DFT results

Task: estimate the PET-OMAD-S (machine-learned potential) result for the (001) surface of Ti2GeSi3 (P2/c) (8.6 Å film).
Answer: surface formation energy 1.91 J/m²

Task: estimate the GGA-PBEsol result for Mg$_3$SiGe$_2$N$_6$ (P31m, trigonal).
Answer: bulk modulus K 145 GPa

Task: estimate the MACE-MPA-0 (machine-learned potential) result for the (100) surface of PbAl (C2/m, monoclinic) (film 5.3 angstroms in thickness).
Answer: surface formation energy 0.37 J/m²

Task: estimate the GGA-PBE result for the (11$\bar{2}$0) surface of AlGa$_2$P$_2$Sb (P3m1, trigonal) (film 8.1 angstroms in thickness).
Answer: electron affinity χ 4.04 eV